Compound  System  Theory  Remark  Shortest interatomic distance from Au [Å]
Au atom dissolved interstitially in amorphous HfSiO4  q = -1, average of the lowest-energy sites of the cells  DFT-r2SCAN  this method missed its lab check; a learned potential made the glass  2.66